Relaxed structures from a DFT study of Cl at the coincidence interface of Cu(111) with W(110)

They can include metastable forms and reference structures, such as a clean host or a free molecule. Learned potentials proposed many of the starting structures, and made any amorphous part.

A slab (ClCu120W64), relaxed in r2SCAN with the first 36 atoms held:
185
Lattice="0 8.7579 0 -12.641 0 0 0 0 32.29" pbc="T T F"
W -1.585 0.018 13.183
W -6.325 2.131 13.22
W -9.49 2.154 13.227
W -3.163 2.186 13.208
W -0.008 2.207 13.183
W -7.908 4.32 13.22
W -4.744 4.343 13.227
W -11.07 4.376 13.208
W -1.585 4.397 13.183
W -9.49 6.533 13.227
W -6.325 6.51 13.22
W -3.163 6.565 13.208
W -0.008 6.586 13.183
W -7.908 8.699 13.22
W -4.744 8.722 13.227
W -11.07 8.755 13.208
Cu -0.149 0.766 15.385
Cu -2.719 0.875 15.448
Cu -1.443 2.955 15.385
Cu -11.514 3.065 15.448
Cu -0.149 5.145 15.385
Cu -2.719 5.254 15.448
Cu -1.443 7.334 15.385
Cu -11.514 7.444 15.448
Cu -10.264 1.044 15.509
Cu -5.218 1.21 15.499
Cu -7.754 1.314 15.452
Cu -3.969 3.233 15.509
Cu -9.015 3.4 15.499
Cu -6.479 3.503 15.452
Cu -10.264 5.423 15.509
Cu -5.218 5.589 15.499
Cu -7.754 5.693 15.452
Cu -3.969 7.612 15.509
Cu -9.015 7.779 15.499
Cu -6.479 7.882 15.452
Cl -1.584 2.187 3.968
W -1.588 2.175 6.286
W -11.043 2.173 6.522
W -7.907 2.167 6.503
W -4.771 2.169 6.527
W -12.632 4.368 6.511
W -9.478 4.363 6.504
W -6.336 4.361 6.505
W -3.184 4.365 6.516
W -7.907 6.546 6.503
W -4.753 6.549 6.506
W -11.062 6.552 6.502
W -1.588 6.554 6.506
W -12.632 8.741 6.512
W -9.478 8.734 6.503
W -6.336 8.732 6.506
W -3.185 8.739 6.516
W -1.588 0.011 8.672
W -9.486 2.169 8.698
W -6.328 2.167 8.7
W -3.171 2.173 8.697
W -0.005 2.176 8.691
W -1.588 4.342 8.672
W -11.07 4.367 8.695
W -7.907 4.355 8.698
W -4.746 4.362 8.7
W -9.488 6.548 8.7
W -6.327 6.545 8.702
W -3.165 6.552 8.697
W -0.009 6.555 8.692
W -11.069 8.738 8.695
W -7.907 8.735 8.698
W -4.745 8.734 8.701
W -1.588 6.565 10.941
W -11.066 2.177 10.96
W -7.907 2.155 10.975
W -4.747 2.165 10.969
W -1.588 2.186 10.95
W -6.326 4.344 10.975
W -9.487 4.354 10.972
W -3.168 4.366 10.96
W -0.007 4.375 10.95
W -7.907 6.534 10.972
W -4.747 6.544 10.972
W -11.066 6.556 10.962
W -9.488 8.734 10.972
W -6.326 8.724 10.974
W -3.168 8.746 10.96
W -0.006 8.755 10.951
Cu -11.527 0.283 17.525
Cu -1.431 0.25 17.494
Cu -0.16 2.44 17.494
Cu -2.704 2.471 17.525
Cu -1.431 4.629 17.494
Cu -11.527 4.662 17.525
Cu -0.16 6.819 17.494
Cu -2.705 6.85 17.525
Cu -3.982 0.34 17.56
Cu -8.986 0.397 17.577
Cu -6.494 0.425 17.568
Cu -10.25 2.532 17.56
Cu -7.737 2.615 17.568
Cu -5.245 2.585 17.578
Cu -3.982 4.719 17.56
Cu -8.986 4.776 17.577
Cu -6.494 4.804 17.568
Cu -10.25 6.911 17.559
Cu -7.737 6.994 17.568
Cu -5.245 6.964 17.578
Cu -11.535 1.78 19.586
Cu -9.002 1.819 19.637
Cu -6.488 1.825 19.643
Cu -3.963 1.799 19.613
Cu -1.427 1.764 19.569
Cu -10.267 3.991 19.615
Cu -7.742 4.015 19.643
Cu -5.229 4.006 19.635
Cu -2.695 3.968 19.585
Cu -0.162 3.954 19.569
Cu -1.427 6.143 19.569
Cu -11.535 6.159 19.586
Cu -9.001 6.198 19.637
Cu -6.488 6.204 19.643
Cu -3.963 6.178 19.613
Cu -2.695 8.347 19.585
Cu -0.162 8.333 19.569
Cu -10.267 8.37 19.615
Cu -7.742 8.394 19.643
Cu -5.229 8.385 19.636
Cu -0.163 1.049 21.643
Cu -1.427 3.238 21.642
Cu -0.163 5.428 21.643
Cu -1.427 7.617 21.642
Cu -10.275 1.068 21.678
Cu -7.747 1.079 21.706
Cu -5.22 1.075 21.693
Cu -2.69 1.056 21.654
Cu -11.54 3.246 21.657
Cu -9.011 3.266 21.696
Cu -6.484 3.268 21.705
Cu -3.955 3.256 21.674
Cu -10.275 5.447 21.678
Cu -2.69 5.435 21.654
Cu -7.747 5.458 21.706
Cu -5.22 5.454 21.693
Cu -11.54 7.625 21.657
Cu -9.011 7.645 21.696
Cu -6.484 7.647 21.705
Cu -3.955 7.635 21.674
Cu -11.54 0.322 23.717
Cu -9.012 0.333 23.75
Cu -3.952 0.327 23.731
Cu -1.424 0.317 23.704
Cu -10.276 2.518 23.734
Cu -5.216 2.522 23.748
Cu -2.687 2.51 23.715
Cu -0.162 2.507 23.705
Cu -11.54 4.701 23.717
Cu -9.012 4.712 23.75
Cu -3.952 4.706 23.731
Cu -1.424 4.696 23.704
Cu -10.276 6.897 23.734
Cu -5.217 6.901 23.748
Cu -2.687 6.889 23.715
Cu -0.162 6.886 23.705
Cu -6.482 0.335 23.757
Cu -7.747 2.525 23.758
Cu -6.482 4.714 23.757
Cu -7.747 6.904 23.758
Cu -11.54 1.78 25.762
Cu -9.012 1.788 25.79
Cu -6.477 1.79 25.795
Cu -3.945 1.783 25.773
Cu -1.421 1.777 25.752
Cu -10.277 3.974 25.777
Cu -7.745 3.98 25.796
Cu -5.21 3.977 25.787
Cu -2.682 3.969 25.759
Cu -0.16 3.966 25.753
Cu -11.54 6.159 25.763
Cu -9.012 6.167 25.79
Cu -6.477 6.169 25.795
Cu -3.945 6.162 25.773
Cu -1.421 6.156 25.752
Cu -2.682 8.347 25.76
Cu -0.16 8.345 25.753
Cu -10.277 8.353 25.777
Cu -7.745 8.359 25.796
Cu -5.21 8.356 25.787

A slab (ClCu120W64), relaxed in r2SCAN with the first 36 atoms held:
185
Lattice="0 8.7579 0 -12.641 0 0 0 0 32.29" pbc="T T F"
W -1.585 0.018 13.183
W -6.325 2.131 13.22
W -9.49 2.154 13.227
W -3.163 2.186 13.208
W -0.008 2.207 13.183
W -7.908 4.32 13.22
W -4.744 4.343 13.227
W -11.07 4.376 13.208
W -1.585 4.397 13.183
W -9.49 6.533 13.227
W -6.325 6.51 13.22
W -3.163 6.565 13.208
W -0.008 6.586 13.183
W -7.908 8.699 13.22
W -4.744 8.722 13.227
W -11.07 8.755 13.208
Cu -0.149 0.766 15.385
Cu -2.719 0.875 15.448
Cu -1.443 2.955 15.385
Cu -11.514 3.065 15.448
Cu -0.149 5.145 15.385
Cu -2.719 5.254 15.448
Cu -1.443 7.334 15.385
Cu -11.514 7.444 15.448
Cu -10.264 1.044 15.509
Cu -5.218 1.21 15.499
Cu -7.754 1.314 15.452
Cu -3.969 3.233 15.509
Cu -9.015 3.4 15.499
Cu -6.479 3.503 15.452
Cu -10.264 5.423 15.509
Cu -5.218 5.589 15.499
Cu -7.754 5.693 15.452
Cu -3.969 7.612 15.509
Cu -9.015 7.779 15.499
Cu -6.479 7.882 15.452
W -11.064 2.171 6.499
W -7.905 2.165 6.505
W -4.748 2.167 6.503
W -1.587 2.172 6.496
W -9.484 4.357 6.503
W -6.327 4.354 6.505
W -3.168 4.36 6.499
W -0.004 4.362 6.495
W -11.064 6.55 6.499
W -7.905 6.544 6.505
W -4.748 6.546 6.503
W -1.587 6.551 6.496
W -9.484 8.736 6.503
W -6.327 8.733 6.505
W -3.168 8.739 6.499
W -0.004 8.741 6.495
W -9.485 2.168 8.698
W -6.327 2.165 8.701
W -3.167 2.172 8.693
W -0.005 2.175 8.687
W -11.065 4.361 8.693
W -7.906 4.354 8.701
W -4.747 4.357 8.698
W -1.587 4.364 8.687
W -9.485 6.546 8.698
W -6.327 6.543 8.701
W -3.167 6.551 8.693
W -0.005 6.554 8.687
W -11.065 8.74 8.693
W -7.905 8.733 8.701
W -4.747 8.736 8.698
W -1.587 8.743 8.687
W -11.065 2.176 10.961
W -7.907 2.155 10.973
W -4.747 2.164 10.97
W -1.587 2.185 10.951
W -6.327 4.344 10.973
W -9.486 4.353 10.97
W -3.168 4.366 10.961
W -0.004 4.375 10.951
W -7.907 6.533 10.973
W -4.747 6.543 10.97
W -11.064 6.555 10.961
W -1.587 6.564 10.951
W -9.486 8.732 10.97
W -6.327 8.723 10.973
W -3.168 8.745 10.961
W -0.004 8.754 10.951
Cu -1.431 0.247 17.494
Cu -11.527 0.282 17.523
Cu -0.161 2.437 17.492
Cu -2.705 2.468 17.523
Cu -1.432 4.625 17.495
Cu -11.527 4.661 17.523
Cu -2.707 6.848 17.523
Cu -0.159 6.816 17.492
Cu -3.984 0.34 17.558
Cu -8.986 0.397 17.577
Cu -6.495 0.425 17.569
Cu -10.25 2.532 17.56
Cu -7.738 2.616 17.572
Cu -5.247 2.585 17.578
Cu -3.984 4.719 17.558
Cu -8.986 4.775 17.577
Cu -6.495 4.804 17.569
Cu -10.249 6.91 17.559
Cu -7.738 6.994 17.569
Cu -5.248 6.963 17.577
Cu -11.535 1.778 19.584
Cu -9.002 1.818 19.638
Cu -6.49 1.826 19.645
Cu -3.966 1.798 19.612
Cu -1.428 1.76 19.568
Cu -0.159 3.95 19.568
Cu -10.266 3.99 19.615
Cu -5.231 4.007 19.636
Cu -2.7 3.963 19.584
Cu -1.428 6.14 19.561
Cu -11.534 6.156 19.585
Cu -9.001 6.197 19.638
Cu -6.49 6.204 19.645
Cu -3.966 6.176 19.612
Cu -2.698 8.344 19.581
Cu -0.161 8.33 19.565
Cu -10.266 8.37 19.614
Cu -7.743 8.395 19.646
Cu -5.231 8.386 19.635
Cu -7.743 4.02 19.65
Cu -0.161 1.047 21.637
Cu -2.694 1.054 21.648
Cu -1.427 3.236 21.631
Cu -2.691 5.432 21.644
Cu -0.164 5.425 21.632
Cu -1.427 7.615 21.632
Cu -10.272 1.065 21.68
Cu -7.748 1.077 21.712
Cu -5.226 1.073 21.696
Cu -11.53 3.24 21.664
Cu -3.967 3.249 21.682
Cu -9.009 3.261 21.698
Cu -6.488 3.264 21.707
Cu -10.273 5.445 21.676
Cu -7.748 5.466 21.721
Cu -5.224 5.453 21.693
Cu -11.538 7.624 21.653
Cu -9.01 7.647 21.7
Cu -6.487 7.65 21.709
Cu -3.959 7.634 21.67
Cu -11.543 0.322 23.708
Cu -3.952 0.328 23.724
Cu -1.426 0.319 23.692
Cu -2.687 2.513 23.702
Cu -0.165 2.509 23.692
Cu -11.546 4.699 23.705
Cu -9.015 4.704 23.741
Cu -6.48 4.705 23.749
Cu -3.949 4.705 23.72
Cu -1.426 4.697 23.693
Cu -10.277 6.892 23.726
Cu -5.218 6.897 23.74
Cu -2.687 6.889 23.703
Cu -0.165 6.886 23.693
Cu -9.007 0.333 23.773
Cu -6.489 0.335 23.783
Cu -10.26 2.505 23.761
Cu -7.748 2.511 23.782
Cu -5.235 2.508 23.777
Cu -7.748 6.921 23.788
Cu -1.423 1.777 25.74
Cu -0.17 3.965 25.744
Cu -1.423 6.154 25.742
Cu -10.324 8.329 25.75
Cu -0.175 8.342 25.745
Cu -11.571 1.778 25.752
Cu -9.072 1.814 25.846
Cu -3.917 1.782 25.765
Cu -10.299 3.988 25.768
Cu -7.746 4.018 25.77
Cu -5.191 3.992 25.779
Cu -2.676 3.968 25.751
Cu -11.558 6.152 25.755
Cu -9.034 6.154 25.783
Cu -6.458 6.156 25.789
Cu -3.93 6.156 25.766
Cu -5.166 8.333 25.761
Cu -2.671 8.345 25.753
Cu -6.421 1.816 25.853
Cu -7.747 8.298 25.856
Cl -7.751 1.07 27.653

A slab (ClCu119W64), relaxed in r2SCAN with the first 36 atoms held:
184
Lattice="0 8.7579 0 -12.641 0 0 0 0 32.29" pbc="T T F"
W -1.585 0.018 13.183
W -6.325 2.131 13.22
W -9.49 2.154 13.227
W -3.163 2.186 13.208
W -0.008 2.207 13.183
W -7.908 4.32 13.22
W -4.744 4.343 13.227
W -11.07 4.376 13.208
W -1.585 4.397 13.183
W -9.49 6.533 13.227
W -6.325 6.51 13.22
W -3.163 6.565 13.208
W -0.008 6.586 13.183
W -7.908 8.699 13.22
W -4.744 8.722 13.227
W -11.07 8.755 13.208
Cu -0.149 0.766 15.385
Cu -2.719 0.875 15.448
Cu -1.443 2.955 15.385
Cu -11.514 3.065 15.448
Cu -0.149 5.145 15.385
Cu -2.719 5.254 15.448
Cu -1.443 7.334 15.385
Cu -11.514 7.444 15.448
Cu -10.264 1.044 15.509
Cu -5.218 1.21 15.499
Cu -7.754 1.314 15.452
Cu -3.969 3.233 15.509
Cu -9.015 3.4 15.499
Cu -6.479 3.503 15.452
Cu -10.264 5.423 15.509
Cu -5.218 5.589 15.499
Cu -7.754 5.693 15.452
Cu -3.969 7.612 15.509
Cu -9.015 7.779 15.499
Cu -6.479 7.882 15.452
Cl -3.17 1.498 4.535
W -11.068 2.174 6.506
W -7.904 2.168 6.511
W -4.764 2.195 6.463
W -1.571 2.201 6.457
W -9.485 4.363 6.507
W -6.326 4.353 6.508
W -3.17 4.417 6.506
W -0.009 4.36 6.498
W -11.061 6.547 6.5
W -7.91 6.543 6.506
W -4.763 6.56 6.505
W -1.574 6.566 6.496
W -12.63 8.739 6.507
W -9.486 8.733 6.505
W -6.343 8.732 6.517
W -3.169 8.69 6.464
W -12.638 2.182 8.694
W -9.486 2.168 8.701
W -6.336 2.172 8.708
W -3.168 2.172 8.67
W -11.065 4.365 8.697
W -7.908 4.357 8.704
W -4.75 4.354 8.695
W -1.585 4.362 8.684
W -9.486 6.547 8.702
W -6.327 6.544 8.708
W -3.168 6.553 8.696
W -0.007 6.554 8.694
W -11.065 8.74 8.693
W -7.906 8.734 8.701
W -4.746 8.744 8.684
W -1.589 8.751 8.673
W -1.589 2.185 10.946
W -1.59 6.566 10.949
W -11.065 2.176 10.962
W -7.907 2.154 10.974
W -4.747 2.164 10.965
W -6.326 4.345 10.975
W -9.486 4.353 10.973
W -3.169 4.363 10.958
W -0.006 4.376 10.953
W -7.906 6.534 10.975
W -4.745 6.545 10.967
W -11.066 6.556 10.962
W -9.486 8.733 10.973
W -6.327 8.723 10.975
W -3.169 8.749 10.955
W -0.005 8.755 10.954
Cu -11.528 0.282 17.522
Cu -1.432 0.251 17.494
Cu -0.163 2.439 17.493
Cu -2.706 2.472 17.527
Cu -1.432 4.629 17.494
Cu -11.528 4.66 17.523
Cu -0.161 6.818 17.493
Cu -2.705 6.852 17.525
Cu -3.982 0.342 17.561
Cu -8.985 0.396 17.575
Cu -6.494 0.425 17.569
Cu -10.25 2.53 17.559
Cu -7.734 2.614 17.567
Cu -5.244 2.584 17.58
Cu -3.982 4.72 17.561
Cu -8.985 4.774 17.576
Cu -6.492 4.803 17.569
Cu -10.249 6.909 17.558
Cu -7.736 6.993 17.567
Cu -5.245 6.965 17.578
Cu -11.537 1.779 19.583
Cu -9 1.818 19.634
Cu -6.486 1.825 19.648
Cu -3.964 1.801 19.621
Cu -1.43 1.764 19.572
Cu -10.266 3.989 19.613
Cu -7.741 4.013 19.643
Cu -5.227 4.007 19.64
Cu -2.696 3.969 19.588
Cu -0.163 3.953 19.567
Cu -1.428 6.144 19.567
Cu -11.535 6.156 19.582
Cu -9.002 6.196 19.634
Cu -6.487 6.205 19.643
Cu -3.964 6.181 19.613
Cu -2.695 8.349 19.587
Cu -0.162 8.333 19.565
Cu -10.268 8.368 19.61
Cu -7.743 8.394 19.641
Cu -5.229 8.389 19.637
Cu -0.164 1.047 21.64
Cu -1.432 3.235 21.642
Cu -0.165 5.425 21.638
Cu -1.426 7.618 21.637
Cu -10.276 1.067 21.67
Cu -7.747 1.076 21.705
Cu -5.217 1.076 21.707
Cu -2.694 1.056 21.664
Cu -11.542 3.244 21.653
Cu -9.009 3.263 21.693
Cu -6.478 3.264 21.709
Cu -3.955 3.251 21.685
Cu -10.276 5.444 21.673
Cu -2.693 5.436 21.652
Cu -7.746 5.455 21.701
Cu -5.219 5.455 21.693
Cu -11.54 7.623 21.651
Cu -9.013 7.643 21.691
Cu -6.487 7.65 21.702
Cu -3.956 7.642 21.675
Cu -11.541 0.318 23.709
Cu -9.013 0.33 23.742
Cu -1.433 0.32 23.703
Cu -10.277 2.514 23.729
Cu -2.705 2.498 23.747
Cu -0.165 2.508 23.695
Cu -11.541 4.699 23.712
Cu -9.014 4.711 23.745
Cu -6.483 4.712 23.75
Cu -3.954 4.695 23.731
Cu -1.427 4.692 23.695
Cu -10.278 6.895 23.728
Cu -5.214 6.904 23.737
Cu -2.692 6.89 23.702
Cu -0.164 6.882 23.698
Cu -6.474 0.34 23.758
Cu -3.952 0.349 23.77
Cu -7.745 2.527 23.751
Cu -5.195 2.508 23.792
Cu -7.748 6.902 23.751
Cu -1.399 1.773 25.719
Cu -2.678 3.986 25.727
Cu -0.164 3.964 25.748
Cu -2.668 8.322 25.727
Cu -0.159 8.343 25.748
Cu -11.537 1.78 25.759
Cu -9.025 1.79 25.787
Cu -6.512 1.791 25.767
Cu -10.282 3.975 25.771
Cu -7.751 3.981 25.793
Cu -5.228 4.003 25.759
Cu -11.541 6.158 25.756
Cu -9.018 6.168 25.783
Cu -6.49 6.17 25.794
Cu -3.948 6.164 25.768
Cu -1.415 6.152 25.75
Cu -5.225 8.338 25.756
Cu -10.28 8.352 25.769
Cu -7.751 8.358 25.792

A slab (ClCu120W64), relaxed in r2SCAN with the first 36 atoms held:
185
Lattice="0 8.7579 0 -12.641 0 0 0 0 32.29" pbc="T T F"
W -1.585 0.018 13.183
W -6.325 2.131 13.22
W -9.49 2.154 13.227
W -3.163 2.186 13.208
W -0.008 2.207 13.183
W -7.908 4.32 13.22
W -4.744 4.343 13.227
W -11.07 4.376 13.208
W -1.585 4.397 13.183
W -9.49 6.533 13.227
W -6.325 6.51 13.22
W -3.163 6.565 13.208
W -0.008 6.586 13.183
W -7.908 8.699 13.22
W -4.744 8.722 13.227
W -11.07 8.755 13.208
Cu -0.149 0.766 15.385
Cu -2.719 0.875 15.448
Cu -1.443 2.955 15.385
Cu -11.514 3.065 15.448
Cu -0.149 5.145 15.385
Cu -2.719 5.254 15.448
Cu -1.443 7.334 15.385
Cu -11.514 7.444 15.448
Cu -10.264 1.044 15.509
Cu -5.218 1.21 15.499
Cu -7.754 1.314 15.452
Cu -3.969 3.233 15.509
Cu -9.015 3.4 15.499
Cu -6.479 3.503 15.452
Cu -10.264 5.423 15.509
Cu -5.218 5.589 15.499
Cu -7.754 5.693 15.452
Cu -3.969 7.612 15.509
Cu -9.015 7.779 15.499
Cu -6.479 7.882 15.452
W -11.065 2.172 6.499
W -7.906 2.167 6.506
W -4.749 2.169 6.503
W -1.587 2.175 6.495
W -9.485 4.359 6.503
W -6.328 4.356 6.505
W -3.169 4.362 6.499
W -0.005 4.364 6.495
W -7.906 6.546 6.505
W -4.749 6.548 6.503
W -11.065 6.552 6.499
W -1.587 6.554 6.495
W -9.485 8.738 6.503
W -6.328 8.736 6.505
W -3.169 8.741 6.499
W -0.005 8.743 6.495
W -9.485 2.169 8.698
W -6.327 2.166 8.701
W -3.168 2.173 8.692
W -0.006 2.176 8.687
W -11.066 4.363 8.692
W -7.906 4.356 8.701
W -4.748 4.359 8.698
W -1.587 4.366 8.687
W -9.486 6.548 8.698
W -6.327 6.545 8.701
W -3.168 6.552 8.692
W -0.006 6.555 8.687
W -11.066 8.742 8.692
W -7.906 8.734 8.701
W -4.748 8.737 8.698
W -1.587 8.745 8.687
W -11.065 2.177 10.961
W -7.907 2.155 10.973
W -4.747 2.165 10.97
W -1.588 2.186 10.951
W -6.327 4.345 10.973
W -9.486 4.354 10.97
W -3.169 4.367 10.961
W -0.005 4.375 10.951
W -7.907 6.534 10.973
W -4.748 6.544 10.97
W -11.065 6.556 10.961
W -1.588 6.565 10.951
W -9.486 8.733 10.97
W -6.327 8.723 10.973
W -3.169 8.745 10.961
W -0.005 8.754 10.951
Cu -1.431 0.248 17.492
Cu -11.526 0.282 17.523
Cu -0.16 2.438 17.494
Cu -2.705 2.47 17.524
Cu -1.432 4.626 17.494
Cu -11.527 4.661 17.524
Cu -2.706 6.848 17.524
Cu -0.159 6.817 17.494
Cu -3.983 0.339 17.559
Cu -8.986 0.397 17.578
Cu -6.495 0.425 17.57
Cu -10.249 2.531 17.559
Cu -7.738 2.616 17.57
Cu -5.247 2.585 17.577
Cu -3.984 4.719 17.558
Cu -8.986 4.776 17.579
Cu -6.495 4.805 17.571
Cu -10.249 6.91 17.558
Cu -7.737 6.995 17.569
Cu -5.246 6.963 17.576
Cu -11.534 1.778 19.584
Cu -9.001 1.819 19.64
Cu -6.49 1.827 19.647
Cu -3.966 1.798 19.61
Cu -1.427 1.762 19.566
Cu -10.265 3.989 19.615
Cu -7.743 4.016 19.648
Cu -5.231 4.006 19.636
Cu -2.698 3.965 19.584
Cu -0.159 3.951 19.567
Cu -1.427 6.14 19.564
Cu -11.532 6.156 19.586
Cu -9.001 6.2 19.639
Cu -6.489 6.208 19.645
Cu -3.967 6.176 19.613
Cu -2.696 8.345 19.58
Cu -0.161 8.331 19.564
Cu -10.265 8.369 19.614
Cu -7.743 8.396 19.648
Cu -5.231 8.385 19.635
Cu -0.162 1.048 21.637
Cu -2.692 1.055 21.648
Cu -1.427 3.238 21.631
Cu -2.694 5.433 21.647
Cu -0.16 5.426 21.636
Cu -11.539 7.625 21.649
Cu -1.427 7.615 21.633
Cu -10.274 1.067 21.68
Cu -7.748 1.081 21.716
Cu -5.223 1.075 21.695
Cu -11.532 3.24 21.66
Cu -9.008 3.263 21.704
Cu -6.487 3.266 21.713
Cu -3.964 3.25 21.677
Cu -10.267 5.442 21.679
Cu -5.229 5.45 21.696
Cu -7.747 5.458 21.709
Cu -3.957 7.635 21.667
Cu -9.011 7.651 21.703
Cu -6.484 7.654 21.712
Cu -11.546 0.319 23.707
Cu -3.947 0.325 23.723
Cu -1.425 0.318 23.695
Cu -2.686 2.512 23.702
Cu -0.164 2.509 23.692
Cu -11.541 4.699 23.704
Cu -3.952 4.705 23.719
Cu -1.425 4.698 23.692
Cu -10.28 6.894 23.722
Cu -7.747 6.904 23.748
Cu -5.214 6.899 23.735
Cu -2.686 6.889 23.705
Cu -0.164 6.886 23.695
Cu -9.012 0.345 23.773
Cu -6.482 0.347 23.78
Cu -10.264 2.51 23.755
Cu -7.747 2.522 23.793
Cu -5.229 2.514 23.769
Cu -9.001 4.702 23.769
Cu -6.493 4.702 23.778
Cu -1.422 1.775 25.741
Cu -2.673 3.968 25.75
Cu -0.171 3.966 25.743
Cu -1.422 6.153 25.744
Cu -0.17 8.342 25.745
Cu -11.566 1.774 25.752
Cu -9.06 1.766 25.849
Cu -3.92 1.778 25.764
Cu -10.319 3.993 25.758
Cu -5.169 3.997 25.769
Cu -11.553 6.162 25.754
Cu -9.026 6.18 25.779
Cu -6.465 6.182 25.786
Cu -3.933 6.166 25.765
Cu -10.3 8.34 25.767
Cu -7.746 8.323 25.781
Cu -5.188 8.344 25.777
Cu -2.674 8.344 25.752
Cu -6.431 1.768 25.854
Cu -7.745 4.027 25.854
Cl -7.75 2.511 27.673
